Calculated properties

## Ga atom inserted into amorphous SiO₂, Fermi level at the middle of the band gap
DD-PBE0 on r²SCAN geometries results
remark: not checked against measurements; a learned potential made the glass
thermodynamically stable charge state: 1 e

## elementary step Al(CH₃)₂Cl* + ScCl₃* → Al(CH₃)₂Cl₂* + ScCl₂* on Al/Sc-terminated Al₃Sc(111)
optB88-vdW//rev-vdW-DF2 results
remark: this method puts whole depositions too far uphill
reaction energy with each species adsorbed separately: 1.00 eV

## polar orthorhombic (Pca21) HfO2 with Al on 6.25% of the cation sites and compensating vacancies on 1.56% of the O sites, with the dopants filling adjacent cation planes in turn, normal to the polar phase's b axis, stress-free, Hf30Al2O63 cell, uniform polarization reversal with oxygen crossing the cation planes, through Pbcm
LDA results
remark: the same calculation in r2SCAN+rVV10 missed its lab check; real films switch at far lower fields
E_c (intrinsic, max. path slope, forward): 18.9 MV/cm
backward intrinsic coercive field (maximum-slope estimate from the switching path): 19.0 MV/cm

## inward diffusion of N at the Si-terminated IrSi(011) surface, axes b < a < c, 1.3 N atoms/nm², from its most stable site up to 2.15 Å deep to that 2.15 to 4.3 Å deep
BEEF-vdW + harmonic transition-state theory on rescaled rev-vdW-DF2 geometries and vibrations results
remark: not checked against measurements; a whole plane shifted sideways, so it may depend on the slab's size
log10 of the rate coefficient in 1/s at 200 °C: 2.2
log10 of the rate coefficient in 1/s at 300 °C: 4.1
log10 of the rate coefficient in 1/s at 400 °C: 5.4